gas-phase oxidative addition of CH3CH2I to the iridium complex Ir(hfac)(CO)2, yielding Ir(C2H5)(hfac)I(CO)2, hfac: hexafluoroacetylacetonate
functional: transition-state theory with Eckart tunneling on PBE0-D3(BJ)//ωB97X-D3(BJ)
remark: the same calculation in ωB97M-V missed its lab check on rates; may be far slower at low pressure; backside and radical paths weren't searched
log10 of the high-pressure-limit rate constant (cm³ molecule⁻¹ s⁻¹) at 100 °C: -34.8
log10 of the high-pressure-limit rate constant (cm³ molecule⁻¹ s⁻¹) at 200 °C: -30.7
log10 of the high-pressure-limit rate constant (cm³ molecule⁻¹ s⁻¹) at 300 °C: -28.0
log10 of the high-pressure-limit rate constant (cm³ molecule⁻¹ s⁻¹) at 400 °C: -26.0

gas-phase ligand exchange Cu(dmap)2 + BCl3 → Cu(dmap)Cl + BCl2OCH(CH2N(CH3)2)(CH3), dmap: 1-dimethylamino-2-propoxide
functional: transition-state theory with Eckart tunneling on ωB97M-V//ωB97X-D3(BJ)
remark: not checked against measurements; in ωB97M-V at 300 °C it's limited by collisions, so only an upper bound; overstated, as the saddle lies below the reactants
log10 of the high-pressure-limit rate constant (cm³ molecule⁻¹ s⁻¹) at 100 °C: -9.6
log10 of the high-pressure-limit rate constant (cm³ molecule⁻¹ s⁻¹) at 200 °C: -9.6
log10 of the high-pressure-limit rate constant (cm³ molecule⁻¹ s⁻¹) at 300 °C: -9.5
log10 of the high-pressure-limit rate constant (cm³ molecule⁻¹ s⁻¹) at 400 °C: -9.5

the gas-phase ligand exchange Ti(N(CH3)2)2Cl2 + SiH2Cl2 → Ti(N(CH3)2)Cl3 + SiH2ClN(CH3)2
functional: transition-state theory with Eckart tunneling on ωB97M-V//ωB97X-D3(BJ)
remark: not checked against measurements; a lower saddle may exist
log10 of the high-pressure-limit rate constant (cm³ molecule⁻¹ s⁻¹) at 100 °C: -19.8
log10 of the high-pressure-limit rate constant (cm³ molecule⁻¹ s⁻¹) at 200 °C: -19.2
log10 of the high-pressure-limit rate constant (cm³ molecule⁻¹ s⁻¹) at 300 °C: -18.7
log10 of the high-pressure-limit rate constant (cm³ molecule⁻¹ s⁻¹) at 400 °C: -18.4

the gas-phase oxidative addition Pt(CH3)2(CO) + H2O → PtH(CH3)2(OH)(CO)
functional: transition-state theory with Eckart tunneling on ωB97M-V//ωB97X-D3(BJ)
remark: this method missed its lab check on rates; may be far slower at low pressure
log10 of the high-pressure-limit rate constant (cm³ molecule⁻¹ s⁻¹) at 100 °C: -29.0
log10 of the high-pressure-limit rate constant (cm³ molecule⁻¹ s⁻¹) at 200 °C: -25.8
log10 of the high-pressure-limit rate constant (cm³ molecule⁻¹ s⁻¹) at 300 °C: -23.6
log10 of the high-pressure-limit rate constant (cm³ molecule⁻¹ s⁻¹) at 400 °C: -22.0

homogeneous gas reaction SiHCl3 + SiHCl → SiH2ClSiCl3 (bond insertion)
functional: transition-state theory with Eckart tunneling on PW6B95-D3(BJ)//ωB97X-D3(BJ)
remark: the same calculation in ωB97M-V missed its lab check on rates; may be far slower at low pressure
log10 of the high-pressure-limit rate constant (cm³ molecule⁻¹ s⁻¹) at 100 °C: -14.6
log10 of the high-pressure-limit rate constant (cm³ molecule⁻¹ s⁻¹) at 200 °C: -14.6
log10 of the high-pressure-limit rate constant (cm³ molecule⁻¹ s⁻¹) at 300 °C: -14.5
log10 of the high-pressure-limit rate constant (cm³ molecule⁻¹ s⁻¹) at 400 °C: -14.5

gas-phase formation of Ga(CH3CH2O)(C2H5)2 and C2H6 from Ga(C2H5)3 and CH3CH2OH by protonolysis
functional: transition-state theory with Eckart tunneling on PW6B95-D3(BJ)//ωB97X-D3(BJ)
remark: the same calculation in ωB97M-V missed its lab check on rates
log10 of the high-pressure-limit rate constant (cm³ molecule⁻¹ s⁻¹) at 100 °C: -19.3
log10 of the high-pressure-limit rate constant (cm³ molecule⁻¹ s⁻¹) at 200 °C: -18.5
log10 of the high-pressure-limit rate constant (cm³ molecule⁻¹ s⁻¹) at 300 °C: -17.9
log10 of the high-pressure-limit rate constant (cm³ molecule⁻¹ s⁻¹) at 400 °C: -17.5

gas-phase oxidative addition NbHCp2 + NH3 → NbH2(NH2)Cp2
functional: transition-state theory with Eckart tunneling on ωB97M-V//ωB97X-D3(BJ)
remark: this method missed its lab check on rates; needs a change of spin, so may be far slower; another path, which needs no crossing of spins, may set the rate; may be far slower at low pressure
log10(k∞/cm³ molecule⁻¹ s⁻¹) at 100 °C on the singlet surface: -22.4
log10(k∞/cm³ molecule⁻¹ s⁻¹) at 200 °C on the singlet surface: -20.7
log10(k∞/cm³ molecule⁻¹ s⁻¹) at 300 °C on the singlet surface: -19.5
log10(k∞/cm³ molecule⁻¹ s⁻¹) at 400 °C on the singlet surface: -18.6

gas-phase formation of RuClI(CO)3 and HCl from RuCl2(CO)3 and HI by protonolysis
functional: transition-state theory with Eckart tunneling on r2SCAN-D4//ωB97X-D3(BJ)
remark: the same calculation in ωB97M-V missed its lab check on rates; in ωB97M-V at 300 °C it's limited by collisions, so only an upper bound; overstated, as the saddle lies below the reactants
log10 of the high-pressure-limit rate constant (cm³ molecule⁻¹ s⁻¹) at 100 °C: -9.6
log10 of the high-pressure-limit rate constant (cm³ molecule⁻¹ s⁻¹) at 200 °C: -9.6
log10 of the high-pressure-limit rate constant (cm³ molecule⁻¹ s⁻¹) at 300 °C: -9.5
log10 of the high-pressure-limit rate constant (cm³ molecule⁻¹ s⁻¹) at 400 °C: -9.6

gas-phase ligand-exchange reaction In(CH3)3 + BBr3 → In(CH3)2Br + BBr2CH3
functional: transition-state theory with Eckart tunneling on r2SCAN-D4//ωB97X-D3(BJ)
remark: not checked against measurements
log10 of the high-pressure-limit rate constant (cm³ molecule⁻¹ s⁻¹) at 100 °C: -17.7
log10 of the high-pressure-limit rate constant (cm³ molecule⁻¹ s⁻¹) at 200 °C: -17.3
log10 of the high-pressure-limit rate constant (cm³ molecule⁻¹ s⁻¹) at 300 °C: -16.9
log10 of the high-pressure-limit rate constant (cm³ molecule⁻¹ s⁻¹) at 400 °C: -16.7

gas-phase formation of Pt(CH2CHCH2)(CH3S) and CH3CHCH2 from Pt(CH2CHCH2)2 and CH3SH by protonolysis
functional: transition-state theory with Eckart tunneling on r2SCAN-D4//ωB97X-D3(BJ)
remark: the same calculation in ωB97M-V missed its lab check on rates
log10 of the high-pressure-limit rate constant (cm³ molecule⁻¹ s⁻¹) at 100 °C: -12.2
log10 of the high-pressure-limit rate constant (cm³ molecule⁻¹ s⁻¹) at 200 °C: -12.7
log10 of the high-pressure-limit rate constant (cm³ molecule⁻¹ s⁻¹) at 300 °C: -12.9
log10 of the high-pressure-limit rate constant (cm³ molecule⁻¹ s⁻¹) at 400 °C: -13.1

the gas-phase abstraction Mo((CH3)3CN)2Cl2 + CH3 → Mo(CH3C(CH2)(CH3)N)((CH3)3CN)Cl2 + CH4
functional: transition-state theory with Eckart tunneling on PW6B95-D3(BJ)//ωB97X-D3(BJ)
remark: not checked against measurements
log10 of the high-pressure-limit rate constant (cm³ molecule⁻¹ s⁻¹) at 100 °C: -18.2
log10 of the high-pressure-limit rate constant (cm³ molecule⁻¹ s⁻¹) at 200 °C: -17.3
log10 of the high-pressure-limit rate constant (cm³ molecule⁻¹ s⁻¹) at 300 °C: -16.6
log10 of the high-pressure-limit rate constant (cm³ molecule⁻¹ s⁻¹) at 400 °C: -16.0

gas-phase protolysis TiCpCl3 + HBr → TiCpBrCl2 + HCl
functional: transition-state theory with Eckart tunneling on r2SCAN-D4//ωB97X-D3(BJ)
remark: the same calculation in ωB97M-V missed its lab check on rates
log10 of the high-pressure-limit rate constant (cm³ molecule⁻¹ s⁻¹) at 100 °C: -20.9
log10 of the high-pressure-limit rate constant (cm³ molecule⁻¹ s⁻¹) at 200 °C: -19.5
log10 of the high-pressure-limit rate constant (cm³ molecule⁻¹ s⁻¹) at 300 °C: -18.6
log10 of the high-pressure-limit rate constant (cm³ molecule⁻¹ s⁻¹) at 400 °C: -17.9

gas-phase ligand-exchange reaction SnCl2 + SiH2Cl2 → SnHCl + SiHCl3
functional: transition-state theory with Eckart tunneling on CCSD(T)//ωB97X-D3(BJ)
remark: not checked against measurements; its basis overbinds saddles with such heavy atoms, so the barrier is probably too low
log10 of the high-pressure-limit rate constant (cm³ molecule⁻¹ s⁻¹) at 100 °C: -24.3
log10 of the high-pressure-limit rate constant (cm³ molecule⁻¹ s⁻¹) at 200 °C: -22.3
log10 of the high-pressure-limit rate constant (cm³ molecule⁻¹ s⁻¹) at 300 °C: -21.0
log10 of the high-pressure-limit rate constant (cm³ molecule⁻¹ s⁻¹) at 400 °C: -20.1

gas-phase ligand-exchange reaction GeCl4 + SiF4 → GeCl3F + SiClF3
functional: transition-state theory with Eckart tunneling on r2SCAN-D4//ωB97X-D3(BJ)
remark: not checked against measurements
log10 of the high-pressure-limit rate constant (cm³ molecule⁻¹ s⁻¹) at 100 °C: -36.6
log10 of the high-pressure-limit rate constant (cm³ molecule⁻¹ s⁻¹) at 200 °C: -31.8
log10 of the high-pressure-limit rate constant (cm³ molecule⁻¹ s⁻¹) at 300 °C: -28.7
log10 of the high-pressure-limit rate constant (cm³ molecule⁻¹ s⁻¹) at 400 °C: -26.4

the gas-phase protolysis Ir(acac)3 + HI → Ir(acac)2I + Hacac, Hacac: acetylacetone (enol), acac: acetylacetonate
functional: transition-state theory with Eckart tunneling on PW6B95-D3(BJ)//ωB97X-D3(BJ)
remark: the same calculation in ωB97M-V missed its lab check on rates
log10 of the high-pressure-limit rate constant (cm³ molecule⁻¹ s⁻¹) at 100 °C: -26.2
log10 of the high-pressure-limit rate constant (cm³ molecule⁻¹ s⁻¹) at 200 °C: -23.4
log10 of the high-pressure-limit rate constant (cm³ molecule⁻¹ s⁻¹) at 300 °C: -21.6
log10 of the high-pressure-limit rate constant (cm³ molecule⁻¹ s⁻¹) at 400 °C: -20.3